Simulation summary

crystal  symmetry  method  result
ordered W$_{0.75}$Mo$_{0.25}$Al$_2$  C222, #21  DFT-r2SCAN  Fermi velocity (RMS average) 4.06 10⁵ m/s; plasma frequency ω$_p$ along a 3.48 eV; intraband plasma frequency for b-axis polarisation 3.55 eV; ħω_p,c 3.22 eV
intermetallic Ca$_5$LaCu$_{16}$Al$_7$  I4mm, #107  BEEF-vdW  crystallographic density D$_x$ 5.14 g/cm3; decomposition energy ΔE$_d$ (compound minus competing phases) 27 meV per atom; total DOS at the Fermi energy 0.46 per eV per atom